According to r²SCAN, Cu7 Si1 Zn4 (P$\bar{1}$) has a ΔE$_f$ of -0.07 eV per atom.

According to r²SCAN, Al1 Mo4 V5 (P4/mmm) has a ΔE$_f$ of -0.16 eV per atom.

At the r²SCAN level, Be15 Mo1 O16 (I$\bar{4}$2m) shows a ΔE$_f$ of -2.67 eV per atom.

At the r²SCAN level, Cu1 La5 Pb3 (P6$_3$/mcm) shows a ΔE$_f$ of -0.66 eV per atom.

According to r2SCAN+rVV10, Th7Te12 (P-6) has a ΔE$_f$ of -1.46 eV per atom.

At the r²SCAN level, BaCa2Zn (P4mm) shows a ΔE$_f$ of -0.10 eV per atom.

At the r2SCAN+D4 level, Br3 F1 U1 (C2/m) shows a ΔE$_f$ of -2.20 eV per atom.

At the HSE06+D3 level, HfTeSe4 (P2/m) shows a ΔE$_f$ of -0.74 eV per atom.

According to r²SCAN, Ca3 O4 Sr1 (R$\bar{3}$m) has a ΔE$_f$ of -3.15 eV per atom.

According to r²SCAN, C1 Pr3 Sn1 (Pm$\bar{3}$m) has a ΔE$_f$ of -0.56 eV per atom.

According to r²SCAN, ZnAl2Se4 (I-4) has a ΔE$_f$ of -0.99 eV per atom.

At the r²SCAN level, Ge6 Hf5 Sc5 (Amm2) shows a ΔE$_f$ of -0.81 eV per atom.

According to r²SCAN, Ga4 Tb1 Ti2 (I4/mmm) has a ΔE$_f$ of -0.61 eV per atom.

According to r²SCAN, UNiGa5 (P4/mmm) has a ΔE$_f$ of -0.41 eV per atom.

According to r²SCAN, Ca1 Mo5 O8 (P2$_1$/c) has a ΔE$_f$ of -2.14 eV per atom.

At the r²SCAN level, As4 Cd1 Si2 Zn1 (I$\bar{4}$) shows a ΔE$_f$ of -0.23 eV per atom.

According to r2SCAN+rVV10, Sc2 Sn1 Te4 (C2/m) has a ΔE$_f$ of -1.06 eV per atom.

At the r²SCAN level, Zr$_2$InN MAX phase shows a ΔE$_f$ of -1.22 eV per atom.

According to r²SCAN, Bi6 O12 Te1 (R$\bar{3}$) has a ΔE$_f$ of -1.28 eV per atom.

At the r²SCAN level, MgZn4Se5 (P3m1) shows a ΔE$_f$ of -0.96 eV per atom.

According to r²SCAN, Ce2Co3Ge5 (Ibam) has a ΔE$_f$ of -0.54 eV per atom.

At the r²SCAN level, GePN3 (P21) shows a ΔE$_f$ of -0.28 eV per atom.

At the r²SCAN level, La2 N3 Zr2 (C2/m) shows a ΔE$_f$ of -1.50 eV per atom.

At the r2SCAN+rVV10 level, Bi3 Sb1 Te6 (R3m) shows a ΔE$_f$ of -0.23 eV per atom.